DFT results

According to BEEF-vdW, Pd4Cu5 [I4/mmm] has an electronic DOS in a window of about ±0.2 eV centered on the Fermi energy of 0.500 states/eV per atom.
According to rVV10, Sn2ZnY (1 0 0) [#129] (8.6 Å thick film) has an electronic DOS in a window of about ±0.2 eV centered on the Fermi energy of 0.461 states/eV per atom.
At the BEEF-vdW level, IrTaCa (1 0 0) [#129] (11.1 Å thick film) shows an electronic DOS in a window of about ±0.2 eV centered on the Fermi energy of 0.937 states/eV per atom.
According to LDA (VWN), Mo2TaTi2 (0001) [#166] (4.6 Å thick film) has an electronic DOS in a window of about ±0.2 eV centered on the Fermi energy of 1.018 states/eV per atom.
At the HSE12s level, AgAu2Pd6 [#12] shows an electronic DOS in a window of about ±0.2 eV centered on the Fermi energy of 0.585 states/eV per atom.
At the HISS level, Al5Se8 (0 0 1) [#216] (5.2 Å thick film) shows an electronic DOS in a window of about ±0.2 eV centered on the Fermi energy of 0.298 states/eV per atom.
According to HISS, Sn2Zn2Eu (1 0 0) [#129] (6.8 Å thick film) (remark: doubtful) has an electronic DOS in a window of about ±0.2 eV centered on the Fermi energy of 0.306 states/eV per atom.
According to GGA-PBEsol, Ga2ZnMgBa (1 0 0) [#119] (6.8 Å thick film) has an electronic DOS in a window of about ±0.2 eV centered on the Fermi energy of 0.525 states/eV per atom.
According to HSE, the (110) surface of MnPtCuAl [F-43m] (6.4 Å film) has an electronic DOS in a window of about ±0.2 eV centered on the Fermi energy of 0.278 states/eV per atom, a spin polarisation near the Fermi level of -12.64 % and a largest atomic spin magnetic moment of 4.416 μ_B.
According to rVV10, a two-dimensional (2D) nanosheet of VZr2Se6 [#148] (1L) has an electronic DOS in a window of about ±0.2 eV centered on the Fermi energy of 0.566 states/eV per atom, a spin polarisation near the Fermi level of 84.92 % and a largest atomic spin magnetic moment of 1.245 μ_B.
According to HSE, a (010) film of IrCo (about 8 Å thick ({0001} on the underlying hexagonal axes), with Ni for the outermost Co) has an electronic DOS in a window of about ±0.2 eV centered on the Fermi energy of 0.524 states/eV per atom, a spin polarisation near the Fermi level of 18.45 % and a largest atomic spin magnetic moment of 2.220 μ_B.
According to DFT-LDA, Sc3GeS2 (11-20) [#164] (7.4 Å thick film) has an electronic DOS in a window of about ±0.2 eV centered on the Fermi energy of 0.547 states/eV per atom.
At the GGA-PBEsol level, SnGa2Mn2 (0001) [#164] (5.0 Å thick film) shows an electronic DOS in a window of about ±0.2 eV centered on the Fermi energy of 0.750 states/eV per atom, a spin polarisation near the Fermi level of -58.28 % and a largest atomic spin magnetic moment of 3.452 μ_B.
According to HISS+SOC, AlPt2Y3Mg3 (10-10) [#189] (19.3 Å thick film) (remark: doubtful) has an electronic DOS in a window of about ±0.2 eV centered on the Fermi energy of 0.555 states/eV per atom.
According to DFT-LDA, the (010) surface of Y6In5Ga [Cmmm] (15.6 Å film) has an electronic DOS in a window of about ±0.2 eV centered on the Fermi energy of 0.753 states/eV per atom.
According to HSE, PtSnTaS6 [#8] has an electronic DOS in a window of about ±0.2 eV centered on the Fermi energy of 0.303 states/eV per atom.